First-principles data

formula, system, method, remark, result
interstitial oxygen in amorphous indium gallium zinc oxide (In:Ga:Zn = 1:3:6), mean over sites, HSE, a learned potential made the glass; not checked against measurements; it may sooner change its charge at some sites; a lower hop is often missed, "lowest single-hop barrier (charge -2, the spare oxide ion moves on) 0.79 eV"
"oxygen vacancy in amorphous mixed In–Al oxide, metal ratio In:Al = 2:1", mean over sites, HSE, a learned potential made the glass; not checked against measurements, "minimum one-hop energy barrier for vacancy migration, charge +2 0.59 eV"
interstitial O in amorphous In-Ga-Zn oxide (In:Ga:Zn = 3:2:1), mean over 4 sites with 2 In + 1 Ga around the defect's anion, HSE, a learned potential made the glass; not checked against measurements; it may sooner change its charge at some sites; a lower hop is often missed, "lowest single-hop barrier (charge -2, the spare oxide ion moves on) 0.72 eV"
interstitial H in amorphous Al-Sn-Zn oxide (Al:Sn:Zn = 1:2:4), mean over sites, DD-PBE0, a learned potential made the glass; not checked against measurements; in r2SCAN it would probably ionise first at some sites, "lowest barrier for a single H hop between metal atoms, charge state -1 0.74 eV"